Calculated properties

Within SCAN, LaCe2Ir9 (R3m) (remark: doubtful: the average over energy may be far from the value at the Fermi level itself, and can even change the other way) is found to have a mean density of states in a window of roughly ±0.4 eV centred on EF of 1.124 states/eV per atom.